Computed values

cubic Ba$_4$Hg$_3$ (I$\bar{4}$3d); PBE; density: 6.46 g/cm³; energy above competing phases: 75 meV/atom; cohesive energy: 1.56 eV/atom; states at Fermi level: 1.74 per eV per atom
La3Sn (Pm-3m); PBEsol with the coupling to phonons; Sommerfeld coefficient γ: 30.62 mJ/(mol K²)
rhombohedral Bi$_2$CsS$_4$Tl (R$\bar{3}$m); r²SCAN+rVV10; lowest optical vibration at Γ: 28 cm⁻¹; highest vibration at Γ, with the longitudinal shift: 264 cm⁻¹; mean frequency of the polar vibrations: 65 cm⁻¹
monoclinic Cl$_3$NO$_3$Zn$_2$ (C2); r²SCAN+rVV10, for one domain at 0 K; size of the longitudinal piezoelectric coefficient d along c: 0.0 pC/N
antifluorite Li$_2$Se; HSE06; theoretical band gap: 3.81 eV
ScHfN2 (P63/mmc); r²SCAN, from the optical spectrum; plasma energy of the free electrons: 4.33 eV
orthorhombic In$_5$Sn$_3$ (Cmcm); r²SCAN, from the Fermi surface; mean plasma frequency: 4.23 eV
tetragonal Cu$_2$ScSi$_2$ (I4/mmm); PBEsol; resistivity at 300 K: 9.7 μΩ cm
orthorhombic F$_6$I$_2$Sb (Fmmm); optB86b-vdW; density: 4.32 g/cm³; energy above competing phases: 95 meV/atom; states at Fermi level: 0.43 per eV per atom
tetragonal I$_6$PtRb$_2$ (I4/m); r²SCAN+rVV10; density: 5.40 g/cm³; cohesive energy: 2.75 eV/atom
rhombohedral La$_6$MoO$_{12}$ (R$\bar{3}$), temperature: 300; r2SCAN; share of the lattice thermal conductivity that is tunnelling between modes in r2SCAN at 300 K: 15 %; share of the heat-carrying phonons' scattering that is by four-phonon collisions at 300 K by the Boltzmann equation in r2SCAN: 5 %
orthorhombic B$_4$MgRu (Cmmm); r2SCAN; density: 4.99 g/cm³; energy above competing phases: 49 meV/atom; cohesive energy: 5.68 eV/atom; states at Fermi level: 0.27 per eV per atom